compound	symmetry	case	method	remark	result
orthorhombic Cd$_4$Pd$_3$	Immm	-	r2SCAN	-	lattice parameter a 3.092 Å; cell parameter along the b axis 3.598 Å; lattice parameter c 22.11 Å; crystal density 10.38 g/cm³; ⟨d$_{NN}$⟩ 2.823 Å; average distance from Pd to its 12 nearest neighbors 2.929 Å
MgSc2Zn	P4/mmm	neutral O interstitial, 32-atom cell, from the pure elements	LDA	doubtful: it includes the strain energy of another functional's geometry	formation energy -5.59 eV
UNCl	P4/nmm	C substituting for N, 1 in 8	PBEsol	-	lattice parameter a 3.812 Å; lattice parameter c 6.974 Å; mean distance between the dopant and its 4 nearest neighbours 2.230 Å; change in average atomic volume -0.093 %
SrY2Al9	R-3m	K substituting for Sr, 1 in 4	r2SCAN	-	substitutional energy 1.37 eV
monoclinic In$_2$Pd$_7$Ba$_3$	C2/m	(100) surface, film thickness 14.0 Å	r²SCAN+SOC	doubtful: it includes the strain energy of another functional's geometry	surface formation energy 0.87 J m⁻²
HgInCl	I4/mmm	Zn substituting for In, 1 in 10	MACE-MPA-0 (machine-learned potential)	doubtful: it includes the strain energy of another functional's geometry	substitutional energy 0.98 eV
orthorhombic Bi$_2$Rh$_2$Y	Pmmn	(010) surface, film thickness 9.5 Å	r2SCAN	-	average DOS within approximately ±0.2 eV of the Fermi level 0.525 states/eV per atom
orthorhombic ordered Hf$_{0.75}$Ti$_{0.25}$Bi	Pmmn	neutral vacant hafnium site (Va$_{Hf}$) (next to 5 Bi, 3 Hf and 1 Ti), vs. pure elements, 32 atoms/cell	r²SCAN+D3(BJ)-ATM	doubtful: it includes the strain energy of another functional's geometry	formation energy 2.27 eV
monoclinic GaIn$_5$Sb$_6$	C2	(100) surface, film thickness 20.5 Å	PBEsol	-	ionization potential (IP) 4.49 eV
tetragonal Al$_4$NiY$_2$Si$_2$	I4/mmm	neutral nickel antisite on the silicon site (Ni$_{Si}$), 36-atom supercell	PBEsol	doubtful: it relaxed to a cell whose proportions differ from the given one's by over 8%	average DOS within approximately ±0.4 eV of the Fermi level 0.358 states/eV per atom
tetragonal AlGa$_3$Ba	I4mm	(100) surface, film thickness 9.1 Å	rev-vdW-DF2	-	average DOS within approximately ±0.2 eV of the Fermi level 0.563 states/eV per atom
tetragonal AlRh$_2$Nb	P4/mmm	(110) surface, film thickness 4.1 Å	LDA	doubtful: it includes the strain energy of another functional's geometry	surface formation energy 2.65 J m⁻²
Hf5In	P-62m	(10-10) surface, 14.1 Å film	r²SCAN+D3(BJ)	-	electron work function 3.19 eV
SrRu2Ge2	I4/mmm	(101) surface, 7.9 Å film	PBEsol	-	electron work function 4.53 eV
RuPtZnAl	F-43m	(110) surface, 17.0 Å film	r2SCAN	-	surface formation energy 2.11 J m⁻²
orthorhombic Si$_3$CGe$_2$	C222$_1$	boron substituting for carbon (B$_{C}$), substituted fraction x = 1/4	LDA	-	substitutional energy -0.09 eV
cubic RhCa$_2$	Fm-3m	(111) surface, film thickness 3.9 Å	HSEsol	-	electron work function 2.74 eV
Mo2SSe2Te	Cm	As substituting for Te (site 2 of 2), 1 in 4	r²SCAN+D3(BJ)	-	substitutional energy 0.73 eV
cubic Ni$_2$ScSb	Fm-3m	(110) surface, film thickness 6.5 Å	SevenNet-0 (machine-learned potential)	-	surface formation energy 0.63 J m⁻²
cubic PtLi$_2$H$_6$	Fm-3m	-	HSE06	-	theoretical band gap E$_g$ 3.88 eV
Mo3RuFe8	P3m1	neutral Mo vacancy (next to 12 Fe and 4 Mo), 36-atom cell	r2SCAN	doubtful	average DOS within approximately ±0.4 eV of the Fermi level 0.871 states/eV per atom; spin polarisation near the Fermi level -22.53 %; net μ$_{spin}$ per cell 61.98 Bohr magnetons; maximum local spin moment 2.760 Bohr magnetons
HfZrTiS₆	-	Cl_{S} (next to 2 Hf and 1 Zr) in a sheet, x_Cl = 5.56%	r²SCAN+rVV10	-	electron work function 5.46 eV
AlB3P2As2	P3m1	(11-20) surface, 5.1 Å film	HSE06	-	electron affinity (EA) 5.17 eV
monoclinic Sn$_2$Au$_9$Ca$_3$	C2/m	(010) surface, film thickness 10.4 Å	PBEsol	doubtful	average DOS within approximately ±0.2 eV of the Fermi level 0.394 states/eV per atom
monoclinic Au$_6$Pd$_2$Hf	C2/m	-	MACE-MPA-0 (machine-learned potential)	-	volume 17.6 Å³/atom
tetragonal SnSrLi$_2$Se$_4$	I-42m	neutral lithium interstitial (Li$_{i}$), vs. pure elements, 32 atoms/cell	LDA	doubtful: it includes the strain energy of another functional's geometry	formation energy -0.40 eV
triclinic K$_3$H$_2$GeNO$_3$	P-1	neutral vacant nitrogen site (Va$_{N}$), 40-atom supercell	BEEF-vdW	-	theoretical largest gap near E$_F$ 3.155 eV; theoretical gap between the highest occupied and lowest unoccupied levels 0.000 eV
orthorhombic ordered Hf$_{0.25}$Ti$_{1.75}$N	Imm2	(010) surface, film thickness 10.4 Å	HSE06	doubtful: it includes the strain energy of another functional's geometry	surface formation energy 2.46 J m⁻²
HfTa3Si2	Fmm2	-	r2SCAN	-	average DOS within approximately ±0.2 eV of the Fermi level 0.527 states/eV per atom
layered NbLiO$_2$	-	gallium substituting for niobium (Ga$_{Nb}$), substituted fraction x = 1/8	RS-DDH	-	theoretical gap between the highest occupied and lowest unoccupied levels 0.586 eV
monoclinic ordered W$_{0.5}$Mo$_{0.5}$S$_{1.5}$Se$_{0.5}$	P2/m	ultrathin sheet, number of layers: 1	rev-vdW-DF2	doubtful	electron affinity (EA) 3.97 eV
rhombohedral ordered SnS$_{0.5}$Se$_{0.5}$	R3m	-	r2SCAN	-	theoretical gap between the highest occupied and lowest unoccupied levels 0.056 eV